Simulation summary

Task: estimate the r2SCAN+rVV10 result for CoAlSb2Se6 (Pmn21).
Answer: net magnetic moment μ 0.0 μB/atom

Task: estimate the r2SCAN result for Fe₂MnLiO₄ (I4̄m2).
Answer: net magnetic moment μ 0.0 μB/atom

Q: What does r2SCAN give for BiCd (R3̄m)?
A: The net magnetic moment μ is 0.0 μB/atom.

Q: What does r2SCAN give for KICl2 (P4/mmm)?
A: The net magnetic moment μ is 0.0 μB/atom.

Task: estimate the PBE result for Be₄Ni₃Co (P4/mmm).
Answer: net magnetic moment μ 0.0 μB/atom

Task: estimate the r2SCAN result for CoReTa₂ (Fm3̄m).
Answer: net magnetic moment μ 0.4 μB/atom

Task: estimate the r2SCAN result for Sn₂Co₆Mn₃As (Cmcm).
Answer: net magnetic moment μ 1.3 μB/atom

Task: estimate the PBE0 result for Pb₂CsF₅ (I4̄m2).
Answer: net magnetic moment μ 0.0 μB/atom

Task: estimate the PBEsol result for Be₃LiBO₅ (P1).
Answer: net magnetic moment μ 0.0 μB/atom

Q: What does PBE give for NiZrSb (Pnma)?
A: The net magnetic moment μ is 0.0 μB/atom.

Task: estimate the r2SCAN result for HgLu₂S₄ (Fd3̄m).
Answer: net magnetic moment μ 0.0 μB/atom

Q: What does LDA give for Ac₂HAsO₂ (Cm)?
A: The net magnetic moment μ is 0.0 μB/atom.